Simulation summary

Formula  System  Functional  Remark  Result
freestanding ZrO2 membrane with (001) faces and 4 cation layers, derived from the monoclinic P21/c polymorph  27 Å² surface cell, 2 H2O added to each of the top and bottom faces  r2SCAN+rVV10  not checked against measurements; sensitive to the arrangement of H; the k-mesh can miss a band edge  ionization energy averaged over both surfaces 6.51 eV; E_vac − E_CBM averaged over both faces 2.22 eV; calculated band gap (counting any surface states) 4.3 eV
freestanding HfO2 membrane with (100) faces and 6 cation layers, derived from the antipolar orthorhombic Pbca polymorph  indexed with a = 10.0 Å, b = 5.2 Å, c = 5.0 Å, 1 × (3 O → 2 N) per face per 26 Å² cell  one-shot HSE06 on r2SCAN+rVV10 orbitals and geometries  this method missed its lab check; the k-mesh can miss a band edge  ionization energy (IE) from the bulk VBM to the mean vacuum level of the two faces 8.45 eV
isolated slab with 8 metal-atom layers built from bulk P42/nmc Hf0.5Zr0.5O2 in the (112) orientation  indexed on a 3.6 × 3.6 × 5.2 Å cell, Hf and Zr in alternate planes, with 1 × (3 O replaced by 2 N) on each face per 37 Å² cell  HSE06 on r2SCAN+rVV10 geometries  this method missed its lab check; it may have no barrier to the lower form; only metastable; the k-mesh can miss a band edge  ionization energy from the bulk VBM at the surface with the higher vacuum level 6.89 eV; ionisation energy from the bulk band edge (face with the lower vacuum level) 6.82 eV